Simulation summary

monoclinic AuAgS2 (space group C2/m, monoclinic), ε_[100] = +2%, uniaxial
functional: r2SCAN+D3(BJ)
lowest optical phonon frequency at Γ (imaginary shown as negative): 40.93 cm⁻¹

tetragonal NiHfTi2 (space group P4/mmm, tetragonal)
functional: GGA-PBEsol
mean atomic volume: 15.9 Å³ per atom

rhombohedral Bi2CaSrO6 (space group R3, rhombohedral), -0.75% isotropic strain within the (10-10) plane
functional: HSE06 hybrid DFT
computed smallest valence-to-conduction band gap at the same k-point: 3.674 eV
energy difference ΔE with respect to the unstrained lattice: 0.719 meV per atom
mean in-plane normal stress in the tension-positive convention: -1.009 GPa

trigonal Co2Ge2Si (space group P-3m1, trigonal)
functional: MACE-MPA-0 (machine-learned potential)
mean atomic volume: 13.1 Å³ per atom

K3Nb2BiO9 (space group P-3m1)
functional: GGA-PBEsol
mean atomic volume: 13.2 Å³ per atom

rhombohedral Sn9Si (space group R3m, rhombohedral)
functional: PET-OMat-S (machine-learned potential)
bulk modulus: 37 GPa

InAl5N6 (space group R3)
functional: r2SCAN meta-GGA
elastic constant C33: 359.5 GPa
elastic constant C44: 104.9 GPa
Voigt-Reuss-Hill Poisson ratio ν_VRH: 0.255
HV (empirical estimate): 17.46 GPa
longitudinal wave speed cL in a polycrystal: 9.219 km s⁻¹
transverse sound velocity vt of the polycrystalline aggregate: 5.284 km s⁻¹

hexagonal Ga2C (space group P6_3/mmc, hexagonal)
functional: GGA-PBEsol
ρ(300 K): 35.7 μΩ-cm